First-principles data

| Crystal | Symmetry | Functional | Average vibrational frequency of the zirconium atoms [cm^-1] | Average vibrational frequency of the titanium atoms [cm^-1] | Average vibrational frequency of the sulfur atoms [cm^-1] |
|---|---|---|---|---|---|
| ZrTiS6 | Pm | r²SCAN+rVV10 | 199 | 242 | 254 |